DFT results

Crystal; Theory; Remark; Valence offset (film less substrate) [eV]; Conduction offset (film less substrate) [eV]
CuAlTe₂ (001) [I-42d] covered by Si₃Ge (210) [P-4m2] [diamond structure (310)]; r2SCAN+rVV10 with HSE06 band edges; -; 0.167; -1.12
Pnma YCrO3(100) on R-3c LaAlO3(11-20); r2SCAN+rVV10 with HSE06 band edges; -; 0.810; -0.00113
KDyS₂ (10-11) [R-3m] covered by BaAgSb (10-12) [P6₃/mmc]; r2SCAN+rVV10 with HSE06 band edges; 4f levels left out; 3.05; 0.240
SnO₂ (100) [P4₂/mnm] covered by BeTe (110) [F-43m]; r2SCAN+rVV10 with HSE06 band edges; -; 3.17; 2.70
BP (110) [F-43m] covered by Se (10-10) [P3₁21]; r2SCAN+rVV10 with HSE06 band edges; -; 0.822; 0.447
ZrO₂ (111) [Fm-3m] covered by Y₂Si₂O₇ (010) [C2/m]; r2SCAN+rVV10 with HSE06 band edges; -; 0.349; 1.97
AgCd₂GaS₄ (010) [Pmn2₁] covered by PrNbO₄ (22-1) [C2/c]; r2SCAN+rVV10 with HSE06 band edges; 4f levels left out; -1.44; 1.57
InGaAs₂ (100) [P-4m2] [zincblende (110)] covered by RuIn₃ (101) [P4₂/mnm]; r2SCAN+rVV10 with HSE06 band edges; -; -0.00218; -0.00196
ZnO (10-10) [P6₃mc] covered by Se (10-10) [P3₁21]; r2SCAN+rVV10 with HSE06 band edges; -; 0.761; -0.186
La₂O₃ (0001) [P-3m1] covered by BiPO₄ (0001) [P3₁21]; r2SCAN+rVV10 with HSE06 band edges; -; -0.778; -0.965
GaN (11-20) [P6₃mc] covered by Rb₃AuO (110) [Pm-3m]; r2SCAN+rVV10 with HSE06 band edges; -; 2.56; 0.336
BaAgSb (0001) [P6₃/mmc] covered by SrMg₂N₂ (0001) [P-3m1]; r2SCAN+rVV10 with HSE06 band edges; -; -2.10; 0.488